Within optB88-vdW, the tetragonal RhRu₄Ti₅ (1 1 0) surface (P4/mmm, #123) (4.3-Å-thick slab) is found to have a density of states within about 0.2 eV of the Fermi level of 0.655 states/eV per atom.
the tetragonal GaZnTiHf (1 0 0) surface (I-4m2, #119) (6.2-Å-thick slab) was studied in HSE06, where its density of states within about 0.2 eV of the Fermi level equals 0.619 states/eV per atom.
A (010) film of WPt3Ni (about 14 Å thick (on the ordered crystal's own axes), with Au for the outermost Pt) was studied in optB86b-vdW, where its density of states within about 0.2 eV of the Fermi level equals 0.835 states/eV per atom.
the tetragonal Al₃CuRu₂ (1 0 0) surface (P4/nmm, #129) (10.6-Å-thick slab) was studied in r2SCAN (remark: doubtful), where its density of states within about 0.2 eV of the Fermi level equals 0.387 states/eV per atom.